Simulation summary

Compound; Symmetry; Case; Method; Theoretical electronic band gap [eV]
Ni₄CuAl₃(110) surface; P4/mmm; slab thickness = 10.2 Å; DFT (LDA); 0.00
Pb₅S₃Te₂(010) surface; R-3m; slab thickness = 6.5 Å; HISS; 0.30